DFT results

triclinic Ba2TeSe2S in P1 | HISS (remark: doubtful: it includes the strain energy of another functional's geometry) | energy relative to the composition-weighted average of Ba2Se3S and Ba2Te3S in their P1 forms 3.751 meV/atom